Simulation summary

Task: estimate the r2SCAN meta-GGA result for an O atom (bonded to 4 In at 2.14 to 2.28 Å) in amorphous oxide with a metal composition of In:Ga:Zn = 4:2:3 (defect-free, quenched sample 4) (remark: such values missed their lab check; a learned potential made the glass).
Answer: C_Q(¹⁷O) 2.18 MHz and asymmetry ηQ of the quadrupole coupling tensor 0.54

Q: What does HSE06 on r²SCAN geometries give for an O atom (bonded to 2 In and 1 Ga; to 1 In, 1 Ga and 1 Zn without the defect; 3.19 Å from the defect) at an O vacancy (charge +2; the missing O was bonded to 2 In and 2 Zn; nearest metals In at 2.0 Å, Zn at 2.2 Å, Zn at 2.3 Å, Ga at 3.4 Å and Ga at 3.8 Å) in InGaZnO₄ (amorphous, low density, 5.24 g/cm³) (remark: such values missed their lab check; a learned potential made the glass; includes a lasting rearrangement of the glass)?
A: The C_Q(¹⁷O) is 4.61 MHz.

Task: estimate the HSE06 on r²SCAN geometries result for an O atom (bonded to 2 In, 1 Ga and 1 Zn at 1.87 to 2.19 Å) in amorphous oxide with a metal composition of In:Ga:Zn = 1:3:6 (defect-free, quenched sample 3) (remark: such values missed their lab check; a learned potential made the glass).
Answer: C_Q(¹⁷O) -4.18 MHz

Task: estimate the r2SCAN meta-GGA result for an O atom (bonded to 2 In and 1 Ga; 3.57 Å from the defect) at interstitial H (charge -1; as a hydroxyl; nearest metals Ga at 2.5 Å, In at 2.8 Å, Zn at 2.8 Å, Zn at 3.2 Å and Ga at 3.3 Å) in amorphous In-Ga-Zn oxide (In:Ga:Zn = 3:1:2) (remark: such values missed their lab check; a learned potential made the glass; it may ionize in a larger cell; metals trap two of the electrons, and in HSE06 such forms are almost never as stable as charge +1).
Answer: C_Q(¹⁷O) 3.99 MHz and asymmetry ηQ of the quadrupole coupling tensor 0.78

Q: What does LAK on r²SCAN geometries give for an O atom (bonded to 4 In; to 3 In and 1 Ga without the defect; 3.74 Å from the defect) at an O vacancy holding one H (charge -1; as H on metal; the missing O was bonded to 1 In, 1 Ga and 2 Zn; nearest metals Zn at 2.0 Å, In at 2.1 Å, Zn at 2.3 Å, Ga at 2.4 Å and Zn at 2.9 Å) in amorphous oxide with a metal composition of In:Ga:Zn = 5:1:6 (remark: such values missed their lab check; a learned potential made the glass; it may ionize in a larger cell; metals trap two of the electrons, and in HSE06 such forms are almost never as stable as charge +1)?
A: The C_Q(¹⁷O) is -2.06 MHz.

Q: What does LAK on r²SCAN geometries give for an O atom (bonded to 3 In; 3.10 Å from the defect) at an O vacancy holding two H (charge 0; as two H on metals; the missing O was bonded to 2 In, 1 Ga and 1 Zn; nearest metals Zn at 1.9 Å, Ga at 2.1 Å, In at 2.5 Å, In at 3.1 Å and In at 3.6 Å) in amorphous oxide with a metal composition of In:Ga:Zn = 3:2:1 (remark: such values missed their lab check; a learned potential made the glass)?
A: The C_Q(¹⁷O) is 4.64 MHz.

Q: What does HSE06 on r²SCAN geometries give for an O atom (bonded to 3 In and 1 Ga; to 2 In and 1 Ga without the defect; 2.85 Å from the defect) at an O vacancy (charge 0; the missing O was bonded to 1 In and 2 Ga; nearest metals In at 1.4 Å, Ga at 2.0 Å, Ga at 2.5 Å, Zn at 3.5 Å and Ga at 3.5 Å) in amorphous oxide with a metal composition of In:Ga:Zn = 2:3:1 (remark: such values missed their lab check; a learned potential made the glass)?
A: The C_Q(¹⁷O) is 4.78 MHz.

Task: estimate the HSE06 on r²SCAN geometries result for an O atom (bonded to 2 Ga and 1 Zn; 3.14 Å from the defect) at an O vacancy holding two H (charge 0; as two H on metals; the missing O was bonded to 2 In and 1 Ga; nearest metals In at 1.8 Å, Ga at 1.8 Å, In at 2.3 Å, Ga at 3.1 Å and Ga at 3.2 Å) in amorphous oxide with a metal composition of In:Ga:Zn = 1:3:2 (remark: such values missed their lab check; a learned potential made the glass).
Answer: C_Q(¹⁷O) 4.95 MHz

Q: What does r2SCAN meta-GGA give for an O atom (bonded to 1 In, 1 Ga and 1 Zn; 2.97 Å from the defect) at an O vacancy holding one H (charge +1; as H on metal; the missing O was bonded to 1 In, 1 Ga and 2 Zn; nearest metals Zn at 2.0 Å, Zn at 2.0 Å, In at 2.2 Å, Ga at 2.5 Å and Zn at 3.4 Å) in amorphous oxide with a metal composition of In:Ga:Zn = 1:1:2 (remark: such values missed their lab check; a learned potential made the glass)?
A: The C_Q(¹⁷O) is 5.88 MHz and the asymmetry ηQ of the quadrupole coupling tensor is 0.49.

Task: estimate the HSE06 on r²SCAN geometries result for an O atom (bonded to 4 In; 2.95 Å from the defect) at an O vacancy (charge +2; the missing O was bonded to 2 In and 1 Ga; nearest metals In at 2.5 Å, In at 2.6 Å, Ga at 2.9 Å, Ga at 3.1 Å and In at 3.5 Å) in amorphous indium-gallium oxide (3:1 In:Ga) (remark: such values missed their lab check; a learned potential made the glass).
Answer: C_Q(¹⁷O) 2.26 MHz

Q: What does HSE06 on r²SCAN geometries give for an O atom (bonded to 1 In, 1 Ga and 2 Zn; 2.60 Å from the defect) at an O vacancy holding two H (charge +2; as one H on metal and a hydroxyl; the missing O was bonded to 2 In and 2 Zn; nearest metals In at 2.0 Å, Zn at 2.2 Å, In at 2.4 Å, Zn at 2.7 Å and Zn at 3.1 Å) in amorphous oxide with a metal composition of In:Ga:Zn = 3:1:1 (remark: such values missed their lab check; a learned potential made the glass)?
A: The C_Q(¹⁷O) is 2.83 MHz.

Q: What does HSE06 on r²SCAN geometries give for an O atom (bonded to 3 In; 3.77 Å from the defect) at an O vacancy holding two H (charge +2; as one H on metal and a hydroxyl; the missing O was bonded to 4 In; nearest metals In at 2.1 Å, In at 2.2 Å, In at 2.3 Å, In at 2.7 Å and In at 3.6 Å) in amorphous oxide with a metal composition of In:Ga:Zn = 4:1:1 (remark: such values missed their lab check; a learned potential made the glass; includes a lasting rearrangement of the glass)?
A: The C_Q(¹⁷O) is 5.59 MHz.